| Crystal | Symmetry | System | Method | Remark | Defect formation enthalpy ΔHf [eV] |
|---|---|---|---|---|---|
| MgIr2O6 | P42/mnm, no. 136 | neutral Mg-site vacancy, 36-atom cell, from the pure elements | MS0 | doubtful: it includes the strain energy of another functional's geometry | 7.27 |
| Ru2Ni3CuAl6 | P4mm, no. 99 | neutral Cu antisite on the Ru site (site 2 of 2), 48-atom cell, from the pure elements | PET-OMat-S (machine-learned potential) | - | 0.38 |
| SrCa3Ag4 | Pmm2, no. 25 | neutral Sr antisite on the Ca site (site 3 of 3), 32-atom cell, from the pure elements | HSE06 | doubtful: it includes the strain energy of another functional's geometry | 0.14 |
| TaRhCuGa | F-43m | neutral Ga-on-Rh antisite, 32-atom cell, from the pure elements | WC | doubtful: it includes the strain energy of another functional's geometry | 2.67 |
| MgZn6Te7 | R3m, no. 160 | neutral native Te interstitial, 42-atom cell, from the pure elements | r2SCAN+SOC | doubtful: it includes the strain energy of another functional's geometry | 1.90 |
| HfPt2NiSi4 | Pm | neutral Pt vacancy (10-fold site), 32-atom cell, from the pure elements | optB88-vdW | doubtful: it includes the strain energy of another functional's geometry | 0.73 |
| Sc4In2AlN7 | Cm | neutral In vacancy (site 2 of 2), 42-atom cell, from the pure elements | r2SCAN | - | 5.19 |
| CsVS2O8 | P-3, no. 147 | neutral interstitial Li atom, 36-atom cell, from the pure elements | PBEsol | - | -1.76 |
| ZnSnSi2O7 | C2/c | neutral Zn-on-Sn antisite, 44-atom cell, from the pure elements | r2SCAN+D3(BJ)-ATM | doubtful: it includes the strain energy of another functional's geometry | 5.11 |
| Li7AuN2 | Cmmm, no. 65 | neutral Au-site vacancy, 40-atom cell, from the pure elements | optB86b-vdW | doubtful: it includes the strain energy of another functional's geometry | 0.97 |
| SnGe11 | Pmm2, no. 25 | neutral interstitial Li atom, 24-atom cell, Ge-rich | r2SCAN | doubtful | 0.19 |
| Pt4S3Se4Te | Cm | neutral Se-on-S antisite (site 1 of 3), 24-atom cell, from the pure elements | optB88-vdW | doubtful: it includes the strain energy of another functional's geometry | 0.35 |
| In3GaSe2S2 | Cm, no. 8 | neutral In-site vacancy (next to 1 In, 2 S and 1 Se), 24-atom cell, from the pure elements | r2SCAN+D3(BJ) | - | 3.85 |
| MgLu2TiO6 | P21/c, no. 14 | neutral interstitial Li atom, 40-atom cell, from the pure elements | r2SCAN+D3(BJ)-ATM | - | 1.20 |
| Y6ZnSe5 | C2/m | neutral Zn interstitial, 36-atom cell, from the pure elements | PBEsol | - | 2.72 |
| NbW6Mo5 | Immm | neutral H interstitial, 24-atom cell, from the pure elements | PBEsol | - | 0.42 |